DFT results

| Crystal | Symmetry | Case | Theory | Remark | Result |
|---|---|---|---|---|---|
| Hf(CH3)I3 + Al(CH3)3 → Hf(CH3)2I2 + Al(CH3)2I (gas-phase ligand exchange) | - | - | ωB97X-D3(BJ) | - | internuclear separation of the reacting Hf–I bond in the first reactant 2.66 Å; MBO of the reacting Hf–I bond in reactant 1 1.20; Hirshfeld charge q_Hf in reactant 1 0.49 e; separation between the Al and C atoms of the second reactant's reacting bond 1.96 Å; Al-C Mayer BO (reacting bond, reactant 2) 1.05; net atomic charge of Al in the second reactant from Hirshfeld analysis 0.59 e |
| Si vacancy with added 3 H near the interface of nitrided SiO2 on 4H-SiC(11-20) | - | d = 2.2 Å into 4H-SiC from interface 1 | r2SCAN meta-GGA | one site in one model; this method missed its lab check | N–H interatomic distance, q = 0 1.012 Å; nitrogen–hydrogen harmonic stretching wavenumber, charge state 0 3545 1/cm; anharmonic ν̃(N–H) stretch, charge state 0 3400 1/cm; N-D stretch frequency in the harmonic approximation, charge state 0 2590 1/cm; N-D local vibrational mode (LVM) frequency with anharmonic correction, charge state 0 2512 1/cm |
| wurtzite GaN with 8.33% Fe on the cation sublattice | - | σ = 0, Ga44Fe4N48 SQS (one configuration), homogeneous P reversal, wurtzite → h-BN-like → inverted wurtzite | HSE06 on r²SCAN+rVV10 geometries | an electronic state is unsure | calculated energy band gap (at the transition state) 2.29 eV |
| HfSiO4 | I41/amd, #141 | nitrogen at the oxygen position (N_O), total magnetic moment 1 μB for q = +4 and 2 μB for q = +3 | HSE06 hybrid DFT | it has rearranged away from the named sites; the same atoms are lower as another defect; one charge is never the lowest (negative U); the spin is unsure; one vibration describes it poorly; such barriers missed their lab check, and real ones can be far lower | height of the crossing point above the initial-state minimum in the configuration coordinate diagram, hole capture at q = +3 0.83 eV |
| bare anatase TiO2(101) | - | reaction MeOH → OMe* + H* (dissociative adsorption), cell area 1.16 nm² | transition-state theory on HSE06-D3(BJ)//r²SCAN+rVV10 | r2SCAN+rVV10 missed its lab check on barriers | log10 of the reaction rate per free site (s⁻¹) from the gas phase at 1 Torr and 400 °C 4.5; base-10 logarithm of the forward reaction rate constant (s⁻¹) from the adsorbed complex at 100 °C 4.3; base-10 logarithm of the forward reaction rate constant (s⁻¹) from the adsorbed complex at 200 °C 6.1; base-10 logarithm of the forward reaction rate constant (s⁻¹) from the adsorbed complex at 300 °C 7.3; base-10 logarithm of the forward reaction rate constant (s⁻¹) from the adsorbed complex at 400 °C 8.1 |
| the aqueous cleavage of the B-N bond of B(NH2)2-NHB(NH2)2 (a cluster model of boron nitride) by water | - | 3 further explicit waters, in pure water, an alternative to the lowest path found, associative path | r²SCAN-D4/SMD//B3LYP-D4 | this method missed its lab check | activation free energy at 25 °C (largest rise from the reactants or any earlier minimum) 89.2 kJ mol⁻¹ |
| amorphous In-Ga-Zn oxide (In:Ga:Zn = 3:1:2) | - | O atom (bonded to 1 Ga and 2 Zn; 3.87 Å from the defect) at interstitial H (charge -1; as a hydroxyl; nearest metals Ga at 2.3 Å, Zn at 2.5 Å, In at 2.6 Å, In at 2.8 Å and Zn at 2.8 Å) | LAK on r²SCAN geometries | such values missed their lab check; a learned potential made the glass; it may ionize in a larger cell; metals trap two of the electrons, and in HSE06 such forms are almost never as stable as charge +1 | ¹⁷O quadrupole coupling C_Q (eQV_zz/h) 3.86 MHz |
| β-Si3N4(0001) with 6.0 NH2 and 6.0 NH per nm² | - | band of the symmetric N-H stretch of NH2 bonded to Si (one mode per cell) at the reacting site before the step N-HfCl3* + N2H4 → N-HfCl2(NHNH2)* + HCl (earlier: HfCl4 binds at N-H and loses Cl as HCl), 1.5 nm² cell | GGA-PBEsol | - | d_avg of the bonds involved in the stretching mode 1.019 Å |
| GaAs | - | tungsten at an interstitial site (W_i), total magnetic moment 1 μB for q = +1 and 0 μB for q = 0 | HSE06 hybrid DFT | from an extrapolated curve; such barriers missed their lab check, and real ones can be far lower | height of the crossing point above the initial-state minimum in the configuration coordinate diagram, hole capture at q = 0 1.19 eV |
| bare Ta(110) | - | Si atom (in SiH; bonded to H, and to 4 Ta of the surface) of reacted SiH4 (split into SiH (on Ta) and 3 × H (on Ta)), coverage 0.81 per nm² | r²SCAN ΔSCF on r²SCAN+rVV10 geometries | not checked against measurements; other products may be lower | E_B(Si 2p3/2) + Φ(adsorbate-free surface) − E_B(Si 2p3/2 of Si bonded to 4 H in gas-phase SiH4) -3.99 eV; initial-state Si 2p3/2 binding energy shift (vs. Si bound to 4 H in gaseous SiH4, work function of the adsorbate-free surface added) 0.18 eV; final-state (FS) term of the Si 2p3/2 CLS (ref. Si bound to 4 H in SiH4 gas, adsorbate-free surface WF added) -4.17 eV |
| MoTe2 (2H polytype, P63/mmc) containing 2.6×10²⁰ As atoms per cm³ on 1% of its Te lattice sites | - | layered bulk crystal, periodic neutral dopants, pristine r2SCAN+rVV10 cell, no SOC | LAK on r²SCAN+rVV10 geometries | not checked against measurements; the sampled k-points may miss some valleys | hole Fermi energy (E_v − E_F) with the acceptors replaced by host atoms and their holes compensated by jellium 0.081 eV |
| InAs | - | gadolinium at the indium position (Gd_In), electrically neutral | GGA-PBEsol | the host's gap nearly or wholly closes in this functional | onsite force constant Φ_ii of the gadolinium atom along any direction 8.9 eV/Å² |
| Mo(C6H6)(CO)3 on NH-precovered Mo(110) (9.1 NH/nm²) | - | supercell area of 1.75 nm² | r²SCAN+rVV10//rev-vdW-DF2 | the same calculation in rev-vdW-DF2 missed its lab check on clean surfaces; the layer rearranges into a lower form than its reference | energy of adsorption (negative = exothermic) -4.30 eV |
| amorphous oxide of Ga and Zn in the atomic ratio 1:5 | - | Zn atom (bonded to 4 O; 2.58 Å from the defect) at interstitial H (charge -1; as a hydroxyl; nearest metals Zn at 2.3 Å, Zn at 2.3 Å, Ga at 2.4 Å, Zn at 2.4 Å and Zn at 2.6 Å) | HSE06 on r²SCAN geometries | such values missed their lab check; a learned potential made the glass; it may ionize in a larger cell; metals trap two of the electrons, and in HSE06 such forms are almost never as stable as charge +1 | ⁶⁷Zn NMR quadrupolar coupling parameter C_Q 27.0 MHz |
| monoclinic HfO2 | P21/c, #14 | vacancy–vacancy defect pair (V_Hf–V_O), O site, CN = 3 (Hf), d_avg = 2.08 Å, M = 1 μB (q = -1), 0 μB (q = -2) | DD-r²SCAN + one-dimensional multiphonon theory with HSE06 coupling | one charge is never the lowest (negative U); the carrier changes its orbital on the way; the host also self-traps holes; from an extrapolated curve; near or past the s-wave limit, so it only shows fast capture; such values missed their lab check badly, and real capture can be far faster | direct multiphonon hole capture cross-section at 300 K, charge state -2 1.2e-13 cm² |
| (0001) surface of ruthenium with every fcc hollow occupied by one hydrogen atom | - | N atom (in C12H31MoN4, which has no bond to the surface; bonded to 2 C and Mo) of reacted Mo(NtBu)2(NMe2)2 (turned into C12H31MoN4 (with H from the slab, with no bond to the surface)), adsorbate coverage of 0.63 per nm² | RPBE ΔSCF on r²SCAN+rVV10 geometries | not checked against measurements; other products may be lower; a charge-transfer final state, so the main line may lie higher | core-level N 1s binding-energy shift (relative to N bonded to 2 C and Mo in gaseous Mo(NtBu)2(NMe2)2, after adding the adsorbate-free surface's work function) 0.64 eV |
| the reaction Rh(cod)(Cp)* → Rh(cyclo[CCH2CH2CHCHCH2CH2CH])(Cp)* + H* on Rh(211) precovered with 7.9 O per nm² | - | 1.78 nm² cell, cod: 1,5-cyclooctadiene | optB88-vdW//rev-vdW-DF2 | the same calculation in rev-vdW-DF2 missed its lab check on clean surfaces' barriers; the barrier may be too high, as the path starts above the reactants' lowest state; the layer rearranges into a higher form than its reference, and a lower one may exist | TS energy vs. gas-phase reactant -0.16 eV; ΔE_TS relative to the clean surface (gas-phase reference for both) 2.49 eV |
| 2D Si2SeTe (SnS prototype), top Si+Se, bottom Si+Te | - | optimized from a polar starting geometry | r²SCAN+rVV10 | not checked against measurements; another form is lower than the polar one | calculated energy band gap 0.68 eV |
| tetragonal rutile SnO2 | - | cobalt at the tin position (Co_Sn), total magnetic moment 2 μB for q = +1 and 1 μB for q = 0 | r2SCAN meta-GGA | the spin is unsure; one charge would lose its carrier to a band; such values missed their lab check | ħΩ (charge +1, +1/0 configuration coordinate) 34 meV; relaxation energy in charge state 0, from the equilibrium geometry of charge state +1 0.54 eV; Huang–Rhys factor on the q = 0 potential energy surface, starting from the q = +1 structure 11; ħΩ (charge 0, +1/0 configuration coordinate) 37 meV; photoluminescence linewidth at 0 K for recombination of a conduction-band electron with the defect in charge state +1 0.42 eV |
| reaction Ni(CH2CHCH2)(Cp)* → Ni(cyclo[CCHCHCHCH])(CH2CHCH2)* + H* on Ni/Si-terminated NiSi(111) precovered with 4.3 I per nm² | - | supercell area of 1.16 nm² | rev-vdW-DF2 | this method missed its lab check on clean surfaces' barriers; the barrier may be too high, as the path starts above the reactants' lowest state; the layer rearranges into a higher form than its reference, and a lower one may exist; any barrier to entering the layer is left out | TS energy vs. gas-phase reactant 0.07 eV |
| SnS-type single-layer SnSiSeTe (top sublayer Si + Te, bottom sublayer Sn + Se) | - | in a form that is relaxed from a start with the two planes slid opposite ways, and the metals close together between the chalcogens, on the polar form's lattice | DFT-LDA | not checked against measurements; the gap closes, so it's sensitive to the k-mesh | total energy minus that of the polar form -6.79 meV per 4-atom cell |
| reaction of RhF6 with H2O2 to form Rh(OOH)F5 and HF in the gas phase | - | - | transition-state theory with Eckart tunneling on r²SCAN-D4//ωB97X-D3(BJ) | the same calculation in ωB97M-V missed its lab check on rates; in ωB97M-V at 300 °C it's limited by collisions, so only an upper bound; part of the path wasn't followed, so the barrier may be higher; needs a change of spin, so may be far slower; overstated, as the saddle lies below the reactants | lg(k/cm³ molecule⁻¹ s⁻¹) for reaction on the quartet spin surface at 100 °C and p → ∞ -9.4; lg(k/cm³ molecule⁻¹ s⁻¹) for reaction on the quartet spin surface at 200 °C and p → ∞ -9.6; lg(k/cm³ molecule⁻¹ s⁻¹) for reaction on the quartet spin surface at 300 °C and p → ∞ -9.9; lg(k/cm³ molecule⁻¹ s⁻¹) for reaction on the quartet spin surface at 400 °C and p → ∞ -10.1 |
| amorphous In-Ga-Zn oxide (In:Ga:Zn = 4:1:1) | - | O atom (bonded to 3 In; 3.97 Å from the defect) at interstitial H (charge -1; as H on metal; nearest metals Ga at 1.6 Å, In at 2.0 Å, In at 3.1 Å, In at 3.3 Å and In at 3.4 Å) | LAK on r²SCAN geometries | such values missed their lab check; a learned potential made the glass; usually not the lowest form at this charge; includes a lasting rearrangement of the glass | ¹⁷O quadrupole coupling C_Q (eQV_zz/h) 4.27 MHz |
| near-interfacial H_i defect in an a-Y2O3/a-SiO2 stack | - | 5.6 Å into the amorphous Y2O3 from interface 2, bonded to 1 O + 1 Y at charge +1, bonded to 4 Y at charge -2, Fermi level at the VBM of amorphous Y2O3, against H2 molecules | HISS | one site in one model; the H stays a proton, with its electrons on the stack's own atoms; not checked against measurements | formation energy for a defect charge of 0 1.11 eV |